At the SevenNet-l3i5 (machine-learned potential) level, RuNiGeSi [P21] shows a ΔEf of -0.45 eV atom⁻¹.
According to DFT (LDA), a neutral vacancy on the P sublattice (V_{P}) in MoNiP₂ [No. 194] (pure-element reservoirs, 32-atom supercell) (remark: doubtful: it includes the strain energy of another functional's geometry) has a defect formation energy of 2.89 eV.